{"compound": "SiS2", "space_group": "Pnnm", "method": "HSE06", "calculated minimum direct band gap [eV]": 2.000}
{"compound": "Sr3Ca3GeS8", "space_group": "R-3m", "method": "r2SCAN+rVV10", "orientationally averaged effective hole mass (harmonic average) [m0]": 0.594}
{"compound": "ordered K0.5Rb1.5BrClF2", "space_group": "Amm2", "method": "r2SCAN", "average distance between each Br atom and its closest neighbour [Å]": 2.236}
{"compound": "V4As2CN", "space_group": "P-3m1", "method": "PET-OMAD-S (machine-learned potential)", "heat of formation [eV/atom]": -0.8}
{"compound": "ordered NaGaS1.5Se0.5", "space_group": "P3m1", "system": "P = 3 GPa", "method": "optB88-vdW", "near-Fermi-level density of states (DOS, window half-width ≈ 0.2 eV) [states/eV per atom]": 0.513}
{"compound": "KLa2FeO6", "space_group": "R-3", "method": "r2SCAN", "average volume per atom [Å3/atom]": 14}
{"compound": "LaCaNiCu", "space_group": "Amm2", "method": "PBEsol", "frequency of the lowest Γ-point optical mode (negative values denote imaginary frequencies) [cm-1]": 86.46, "λ": 0.450, "300 K electron mean free path [nm]": 4.378}
{"compound": "Sr4Sn2Si3Ge", "space_group": "Cm", "method": "PET-OMat-S (machine-learned potential)", "VRH shear modulus G [GPa]": 23.88, "Young's modulus E in the Hill approximation [GPa]": 59.42, "largest normal-mode wavenumber at the simulation cell's Brillouin-zone center [cm-1]": 360.5, "ΔE_mix vs. Cmmm Sr2SnGe2 and Cmmm Sr2SnSi2 [meV per atom]": 3.864, "Hill-averaged Poisson ratio": 0.244, "polycrystalline P-wave velocity [km s⁻¹]": 3.972}
{"compound": "TiTa2Nb5", "space_group": "I4/mmm", "method": "r2SCAN+SOC", "near-Fermi-level density of states (DOS, window half-width ≈ 0.2 eV) [states/eV per atom]": 1.539}
{"compound": "CuAg3In2", "space_group": "P2/m", "method": "PBEsol", "remark": "doubtful: it relaxed to a cell whose proportions differ from the given one's by over 8%; without LO-TO splitting", "highest phonon wavenumber at q = 0 (without LO–TO splitting) [cm-1]": 161}
{"compound": "Fr3HCl2", "space_group": "P-3m1", "method": "PBEsol", "calculated bandgap energy [eV]": 2.6}
{"compound": "Hf2ZrAl", "space_group": "P4/mmm", "method": "rev-vdW-DF2", "near-Fermi-level density of states (DOS, window half-width ≈ 0.2 eV) [states/eV per atom]": 0.748, "Fermi-surface average of vF [10⁵ m/s]": 2.929}
{"compound": "YRhTe", "space_group": "F-43m", "method": "PBEsol", "average volume per atom [Å3/atom]": 22}
{"compound": "α-Sn", "space_group": "Fd-3m", "system": "(001) biaxial strain, ε = -2.4%", "method": "r2SCAN+rVV10", "calculated bandgap energy [eV]": 0.0, "measured": "unstrained Sn (α, Fd-3m): band gap 0.0 eV (0 K)"}
{"compound": "Sn4SiGe3", "space_group": "Cm", "method": "PET-MAD-S 1.6 (machine-learned potential)", "average volume per atom [Å3/atom]": 29}
{"compound": "HfPtSSe3", "space_group": "P3m1", "system": "P = 3 GPa", "method": "rVV10", "average volume per atom [Å3/atom]": 22}
{"compound": "In2Ga2AsP2Sb", "space_group": "P2", "system": "at 2 GPa", "method": "r2SCAN", "d_max from As to its first coordination shell [Å]": 2.599, "volume change [%]": -2.874}
{"compound": "ordered In0.6Al0.4P0.6As0.4", "space_group": "Imm2", "method": "PBEsol", "heat of formation [eV/atom]": -0.3}
{"compound": "Hf2PdNi3Al2", "space_group": "P-4m2", "method": "r2SCAN+rVV10", "heat of formation [eV/atom]": -0.7}
{"compound": "In2B2P3Sb", "space_group": "R3m", "method": "r2SCAN", "remark": "without LO-TO splitting", "highest phonon wavenumber at q = 0 (without LO–TO splitting) [cm-1]": 742}
{"compound": "Cs2LiAlCl6", "space_group": "Fm-3m", "method": "HSE06", "effective mass of electrons [m0]": 0.49}
{"compound": "anti-CdI2-type Ta2C", "system": "(11-20) in-plane biaxial strain of +1.6%, no out-of-plane cell relaxation", "method": "r2SCAN", "remark": "doubtful", "Fermi-surface average of vF [10⁵ m/s]": 4.359, "strain-induced change in total energy [meV per atom]": 13.97}
{"compound": "HfAsBi", "space_group": "P4/nmm", "method": "HSE06", "average volume per atom [Å3/atom]": 24}
{"compound": "Ti2MoRu", "space_group": "Fm-3m", "method": "r2SCAN", "ρ [g/cm^3]": 8.114, "avg. NN distance rNN [Å]": 2.690, "unit-cell parameter a [Å]": 6.211, "average Ti-site bond length (8 nearest neighbors) [Å]": 2.690}